Simulation summary

amorphous Ga-Zn oxide (Ga:Zn = 2:1), Ga atom (bonded to 4 O; 3.30 Å from the defect) at an O vacancy with one H 3.4 Å away (charge +1; as H on metal; the missing O was bonded to 2 Ga and 1 Zn; the metals nearest to the vacant site are Ga at 1.7 Å, Ga at 2.0 Å, Zn at 2.1 Å, Ga at 3.3 Å and Zn at 3.4 Å)
functional: r²SCAN
remark: such values missed their lab check; a learned potential made the glass; the sign means little, as η is near 1
⁷¹Ga NMR quadrupolar coupling parameter C_Q: 16.5 MHz
asymmetry η$_{Q}$ of the quadrupole coupling tensor: 0.98